| crystal | space group | system | theory | energy of substitution [eV] |
|---|---|---|---|---|
| trigonal MgZn3S3Te | P3m1 | point defect Sb_Te, site fraction 1/4 | PBEsol | 1.10 |
| rhombohedral Ta4WC5 | R-3m | point defect O_C (site 2 of 3), site fraction 1/20 | PBE | -1.91 |